RbNaHg2Br6 (R-3), (11-20) surface, 7.1 Å film
functional: vdW-DF2
remark: doubtful: it includes the strain energy of another functional's geometry
specific surface energy: 0.1 J/m²

Ba3Zn4Ge2 (C2/m, monoclinic), (010) surface plane, thickness t = 4.4 Å
functional: r²SCAN
specific surface energy: 0.7 J/m²

VWMo2Si8 (Cmm2), (010) surface, 11.7 Å film
functional: HSE06
remark: doubtful: it includes the strain energy of another functional's geometry
specific surface energy: 2.7 J/m²

Ru3B (Cmcm, orthorhombic), (110) surface plane, thickness t = 5.3 Å
functional: PBEsol
specific surface energy: 3.7 J/m²

Pb4SnSSe4 (C2/m, monoclinic), (110) surface plane, thickness t = 8.1 Å
functional: rev-vdW-DF2
remark: doubtful: it includes the strain energy of another functional's geometry
specific surface energy: 0.5 J/m²

Sc3Pt4In (R-3m, rhombohedral), (10-10) surface plane, thickness t = 5.3 Å
functional: HSE06
remark: doubtful: it includes the strain energy of another functional's geometry
specific surface energy: 1.4 J/m²

orthorhombic CaSnO3, (100) surface plane, thickness t = 11.4 Å
functional: N12
remark: doubtful: it includes the strain energy of another functional's geometry
specific surface energy: 1.3 J/m²

HfFeGe (P4/nmm, tetragonal), (001) surface plane, thickness t = 12.4 Å
functional: HSE06
remark: doubtful: it includes the strain energy of another functional's geometry
specific surface energy: 1.1 J/m²